DFT results

WC run on Sc2CN (P4/mmm) (remark: doubtful: it includes the strain energy of another functional's geometry) finished: energy relative to the composition-weighted average of ScN and ScC in their Fm-3m forms = 34.48 meV/atom